With DFT-r2SCAN, we obtain for orthorhombic Mn3Ir5 (Cmmm) a magnetization M of 0.3 Bohr magnetons per atom.